Simulation summary

Crystal, Case, Theory, Remark, Result
homogeneous gas-phase protolytic reaction between Ta(NH2)3Br2 and NH3 producing Ta(NH2)4Br and HBr, -, ωB97M-V on a saddle from the learned potential OrbMol-v2, not checked against measurements; DFT didn't confirm this saddle, singlet TS electronic energy with respect to the isolated reactants 45.5 kJ mol⁻¹
gas-phase oxidative addition Cu(hfac) + NH3 → CuH(hfac)(NH2), hfac: hexafluoroacetylacetonate, PW6B95-D3(BJ) on a saddle from the learned potential OrbMol-v2, not checked against measurements; DFT didn't confirm this saddle, "relative electronic energy of the TS, triplet path, referenced to infinitely separated reactants 311.0 kJ mol⁻¹"